Computed values

[rev-vdW-DF2] AlH(CH₃)Cl on Al/Ru-terminated RuAl(110): zero-point energy change on adsorption = 0.02 eV, net Bader charge on the adsorbate = 0.20 e, work function change on adsorption (one adsorbate per 1.01 nm²) = 0.00 eV, highest harmonic wavenumber of the adsorbate = 3013 cm-1
[r2SCAN meta-GGA] threefold-coordinated Ga atom with one dangling bond and three As neighbours, near the interface between Al₂O₃ and In₀.₅Ga₀.₅As(110), 1.2 Å into the In0.5Ga0.5As from interface 1, the upper (110) face of In0.5Ga0.5As against Al2O3, total charge 0, reaction: Ga-H + H2O → Ga-OH + H2 (remark: one path at one site in one model; not checked against measurements): energy of the initial state relative to the neutral passivated site alone and H2O in the gas = -0.56 eV, energy of the transition state relative to the neutral passivated site alone and H2O in the gas = 0.26 eV
[r2SCAN meta-GGA] 4H-silicon carbide, H interstitial complexed with a C interstitial (Hᵢ–Cᵢ), net spin moment: 0 μB for charge +1, 1 μB for charge 0 (remark: such values missed their lab check): emission width at 0 K (electron capture at charge +1) = 0.46 eV
[RPBE ΔSCF on r²SCAN+rVV10 geometries] p(2×2)-O/Ir(111) (0.25 ML, fcc hollow), surface Ir atom (bonded to 9 Ir, and to Cl of the adsorbate; 1.2 Å below the adsorbate-free surface's top heavy atom; one of 3 alike) beside reacted SiMe2Cl2 (split into C2H6ClSi (on Ir and O) and Cl (on Ir)), adsorbed at an areal density of 0.98/nm² (remark: its lab check passed, but had no case like this; other products may be lower): core-level Ir 4f7/2 binding energy (from the Fermi level, calibrated to one measured line) = 60.43 eV, core-level Ir 4f7/2 binding-energy shift (relative to the substrate's own line) = -0.38 eV
[r²SCAN on r²SCAN+rVV10 geometries] hydroxylated α-cristobalite SiO₂(101) (single silanols, 4.9 OH/nm²), adsorbed product of the step O-Sb(OEt)2* + H2S → O-Sb(OEt)(SH)* + EtOH (earlier: Sb(OEt)3 binds at O-H and loses OEt as EtOH), adsorbed at an areal density of 0.61/nm² (remark: the product may have lower forms): shift of the vacuum level by the adsorbate (relative to the adsorbate-free surface) = -0.29 eV
[r2SCAN meta-GGA] amorphous oxide with a metal composition of In:Ga:Zn = 1:3:6, O atom (bonded to 2 Ga and 2 Zn; 3.46 Å from the defect) at interstitial H (charge +1; as a hydroxyl; nearest metals Ga at 2.4 Å, Zn at 2.6 Å, Zn at 2.6 Å, Ga at 2.8 Å and Zn at 3.1 Å) (remark: such values missed their lab check; a learned potential made the glass): quadrupole coupling C_Q of ¹⁷O = 3.33 MHz, field-gradient asymmetry η = 0.59
[PBEsol + Landauer transport] Σ19 (331) twin boundary in B20 CoSi (remark: the same calculation in r2SCAN missed its lab check on pure metals' clean boundaries; sensitive to the cell, as the crystal has few channels; may not be converged; its magnetic state is unsure): specific resistance of one spin channel alone (spin up) = 50.9 fΩ m², specific resistance of one spin channel alone (spin down) = 50.9 fΩ m²
[HSE06 hybrid DFT] 2H-MoSe2 (space group P63/mmc), interstitial Fe (remark: a lower state may be missing; less sure for a partly filled d or f shell; a charge may not be stable; this method missed its lab check): transition level above valence band (+1/0) = 1.19 eV, transition level below conduction band (+1/0) = 0.22 eV, transition level above valence band (0/-1) = 1.32 eV, transition level below conduction band (0/-1) = 0.09 eV
[r²SCAN ΔSCF on r²SCAN+rVV10 geometries] bare Ta(110), C atom (bonded to 3 H and Si; one of 5 alike) of intact adsorbed SiMe3(NHSiMe3), coverage 0.81 per nm² (remark: its lab check passed, but had no case like this; the hole is probably overscreened in this small cell; a charge-transfer final state, so the main line may lie higher): core-level C 1s binding energy (from the Fermi level, calibrated to one measured line) = 285.16 eV
[ωB97M-V/SMD//B3LYP-D4 with no outer waters] TiO(C₂H₄NO₂)₂(OH)₂²⁻ (aq), distorted octahedral, singlet, ligand bound by 2 amine N and 1 carboxyl O; ligand, in any protonation state: glycinate: intrinsic atomic orbital charge on Ti = 1.34 e, mean intrinsic atomic orbital charge per glycinate ligand = -0.74 e, intrinsic atomic orbital charge on the oxo ligand = -0.80 e, mean intrinsic atomic orbital charge per hydroxide ligand = -0.53 e, intrinsic atomic orbital charge on the most positive H = 0.385 e
[binary-encounter-Bethe (BEB) theory on G0W0 levels//ωB97X-D3(BJ)] gaseous GaCl2(SMe), name: dichloro(methanethiolato)gallium (remark: not checked against measurements): total electron-impact ionization cross section at 12 eV = 0.438 Å², total electron-impact ionization cross section at 15 eV = 2.52 Å², total electron-impact ionization cross section at 20 eV = 6.45 Å², total electron-impact ionization cross section at 30 eV = 11.6 Å², total electron-impact ionization cross section at 50 eV = 15.4 Å², total electron-impact ionization cross section at 70 eV = 16.0 Å²
[transition-state theory on RPBE//r²SCAN+rVV10] LaF₃(0001), ligand transfer F* + SnCl4 → Cl* + SnFCl3, which hands Cl to a top La atom (originally bonded to 9 F), surface area of 1.33 nm² per cell (remark: r2SCAN+rVV10 missed its lab check on barriers; a lower path may exist): log10 of the rate of crossing the barrier in s⁻¹ (from the gas at 1 Torr, per free site, 150 °C) = -19.4, log10 of the rate of crossing the barrier in s⁻¹ (from the gas at 1 Torr, per free site, 250 °C) = -15.7, log10 of the rate of crossing the barrier in s⁻¹ (from the gas at 1 Torr, per free site, 350 °C) = -13.2
[r²SCAN+rVV10] hydroxylated α-Al2O3(0001), with 15.3 bridging OH per nm², band of the rock of CH2 bonded to two C (the lower in wavenumber of 2 such; one mode per cell) at the reacting site after the step Ru(chd)(CO)3 → Ru(chd)(CO)2* + CO (chd = 1,3-cyclohexadiene), 1.4 nm² cell (remark: the product may have lower forms): share of the named motion in the band = 77 %
[r²SCAN (VASP)] gold (Au) (space group Fm3̄m, #225), Ir_Au at the (111) CTB (remark: this method missed its lab check): change in the fault energy per 1% of sites (estimated for a dilute random solution) = 2.4 mJ/m²
[PBE0-D3(BJ)//ωB97X-D3(BJ)] product complex for the gas-phase ligand-exchange reaction Hf(CH₃O)₄ + SiH₂Cl₂ → Hf(CH₃O)₃Cl + SiH₂ClOCH₃, 2S+1 = 1 (remark: not checked against measurements): enthalpy at 298 K relative to the separated reactants = -123.2 kJ/mol
[binary-encounter-Bethe (BEB) theory on G0W0 levels//ωB97X-D3(BJ)] gaseous SeH(NCO), name: hydrido(isocyanato)selenium (remark: not checked against measurements): electron-impact ionization rate coefficient (Maxwellian electrons, kT = 2 eV) = 2.5e-16 m³/s, electron-impact ionization rate coefficient (Maxwellian electrons, kT = 3 eV) = 1.9e-15 m³/s, electron-impact ionization rate coefficient (Maxwellian electrons, kT = 5 eV) = 1.2e-14 m³/s, electron-impact ionization rate coefficient (Maxwellian electrons, kT = 10 eV) = 6.1e-14 m³/s